DFT results

formula; case; theory; remark; O 1s BE shift (initial state only) vs. mean O BE of the defect-free film [eV]; initial-state oxygen 1s core-electron binding energy minus that of the same atom without the defect [eV]
low-density amorphous InGaZnO4 (5.24 g/cm³); "O atom (bonded to 1 In, 1 Ga and 1 Zn; 3.32 Å from the defect) at an O vacancy (charge 0; the missing O was bonded to 2 Ga and 1 Zn; nearest metals Ga at 1.6 Å, Ga at 1.7 Å, Zn at 2.6 Å, Ga at 3.3 Å and Zn at 3.5 Å)"; r2SCAN; "not checked against measurements; a learned potential made the glass; with the core hole its sign may differ"; 0.39; -0.38